Calculated properties

Task: estimate the HSE result for interstitial oxygen near the interface between amorphous Al2O3 and the underlying amorphous InGa3Zn2O8 (amorphous InGa3Zn2O8 layer, 0.2 Å away from interface 1, bonded to 1 oxygen when the charge is +2, and to 2 gallium and 2 zinc when it is -2) (remark: one site in one model; this method missed its lab check).
Answer: isotropic 17O hyperfine parameter at the most spin-polarized atom in charge state +1 -45.8 MHz